Computed values

C30H30HgN4 (P-1) by r²SCAN+rVV10 → mean N Bader volume 13.1 Å^3, mean H Bader volume 6.7 Å^3, mean Hg Bader volume 25.9 Å^3, mean C Bader volume 10.3 Å^3
C₁₀H₂₃NO₄ (P-1) by r²SCAN+rVV10 shifted to the HSE06 gap → index of refraction at 589 nm along a principal axis tilted 15° from b 1.55, index of refraction at 29° to the a-axis for a wavelength of 589 nm 1.70, 589 nm refractive index for polarization 37° off the c-axis 1.72
Ba₃La₂Ge₄ (P2₁/c) by DFT (r2SCAN) → mean atomic volume 32.5 Å³/atom
KCeCoF6 (P-31c) by hybrid DFT (HSE06) → theoretical band gap 4.14 eV